DFT results

Calculations on gallium replacing aluminum (site 1 of 2) in ordered In0.25Al0.75P (P-4m2, No. 115) (substituted fraction x = 1/12) with DFT-PBEsol yield a theoretical maximum bandgap in the neighbourhood of the Fermi energy of 1.431 eV and a theoretical energy gap between occupied and unoccupied states of 1.431 eV. Calculations on iron replacing silicon (site 1 of 3) in SiO2 (C2/m, No. 12) (substituted fraction x = 1/12) with r2SCAN+rVV10 (remark: doubtful) yield a theoretical maximum bandgap in the neighbourhood of the Fermi energy of 2.277 eV. Measurements on undoped SiO2 (phase not stated) find a band gap of 9.0 eV (300 K).